Computed values

Calculations on a (11-20) slab of GaAlO3 (space group R3c, rhombohedral) (9.8 Å film) with DFT-PBEsol yield an electron affinity of 4.83 eV.